the aqueous oxidation of the Si-C bond of Si(OSiH3)2(OH)-CH3 (a cluster model of a low-k organosilicate) by H2O2 with F⁻, 3 further explicit waters, etchant at 1 mol/L, its parts already together, multistep oxidation | ωB97M-V/SMD//B3LYP-D4 (remark: this method missed its lab check; probably too high, as this functional overestimates saddles with a long O-O bond) | gas-phase electronic component of the free-energy barrier at 25 °C: 4.5 kJ/mol | continuum solvation component of the Gibbs free energy barrier at 25 °C: 84.2 kJ/mol | zero-point correction to the Gibbs free energy barrier at 25 °C: 10.1 kJ/mol | thermal enthalpy contribution to ΔG‡ at 25 °C: -5.7 kJ/mol | entropic component of the activation free energy (−TΔS, 25 °C): 69.5 kJ/mol
the aqueous cleavage of the Si-O bond of Si(OSiH3)(OH)2-OSiH3 (a cluster model of SiO2) by H3PO4, 2 further explicit waters, etchant at 1 mol/L, associative path | ωB97M-V/SMD//B3LYP-D4 (remark: this method missed its lab check) | gas-phase electronic component of the free-energy barrier at 25 °C: -25.3 kJ/mol | continuum solvation component of the Gibbs free energy barrier at 25 °C: 26.4 kJ/mol | zero-point correction to the Gibbs free energy barrier at 25 °C: 5.6 kJ/mol | thermal enthalpy contribution to ΔG‡ at 25 °C: -4.0 kJ/mol | entropic component of the activation free energy (−TΔS, 25 °C): 64.8 kJ/mol